Q: What does PBEsol + transition-state theory with r2SCAN vibrations give for the Re-Al compound Re₂Al (space group No. 139) (off-stoichiometric, +0.2 at.% Al) (remark: the same calculation in r2SCAN missed its lab check on diffusion in compounds; a lower path may exist)?
A: The local Arrhenius slope −k_B ∂ln D/∂(1/T) at 300 °C for net-transport, non-tracer D of Re within the basal plane is 3.66 eV, the log10 of the mass-transport (not tracer) diffusion coefficient of Re in cm²/s at 100 °C in the basal plane is -52.7, the log10 of the mass-transport (not tracer) diffusion coefficient of Re in cm²/s at 300 °C in the basal plane is -35.5 and the log10 of the mass-transport (not tracer) diffusion coefficient of Re in cm²/s at 400 °C in the basal plane is -30.7.